DFT results

(001) facet of SnF4, top Sn atom (originally bonded to 6 F) carrying 3 NMe2 (the surface has 3 F fewer), 1.65 nm² slab cell by r2SCAN+rVV10 (remark: a state may be metastable) => Sn Bader charge 2.38 e, total Bader charge of the ligands -0.92 e, displacement of the Sn atom away from the surface 1.43 Å, minimum bond length of the Sn atom to the surface 2.02 Å, residual coordination number of the Sn atom to the surface 3